Calculated properties

compound & case & functional & remark & log10 of the net rate per site in s⁻¹, ignoring competing reactions (150 °C) & log10 of the net rate per site in s⁻¹, ignoring competing reactions (250 °C) & log10 of the net rate per site in s⁻¹, ignoring competing reactions (350 °C) \\
\hline
a-Si3N4 surface bearing 4.3 NH2 groups and 4.3 NH groups per nm² & reaction [C5H7O2]* + HfCp(OMe)3 → OMe* + [C5H7O2]Hf(C5H5)(OMe)2 (HfCp(OMe)3 = (cyclopentadienyl)trimethoxohafnium) at a full inhibitor layer of acetylacetone (enol) (bound by Hacac + NH2* → C5H7O2* + NH3; 3.4 per nm²), 1.16 nm² cell, gas at 10 Pa & transition-state theory on r2SCAN+rVV10 & not checked against measurements; from a constrained structure, not a true saddle; its edge-sharing tetrahedra may be unusually reactive; one patch of a glass that a learned potential made; the final products' energy is unknown; the slab has a lower form; with estimated vibrations & -46.6 & -38.7 & -33.4 \\
W (110), bare & reaction HfCp(OMe)3 → Hf(C5H5)(OMe)2* + OMe* (HfCp(OMe)3 = (cyclopentadienyl)trimethoxohafnium) at a full inhibitor layer of acetic acid (bound by AcOH → C2H3O2* + ½ H2; 7.4 per nm²), 1.48 nm² cell, gas at 10 Pa & transition-state theory on r2SCAN+rVV10 & not checked against measurements; from a constrained structure, not a true saddle; the final products' energy is unknown; with estimated vibrations & -85.0 & -70.0 & -59.7 \\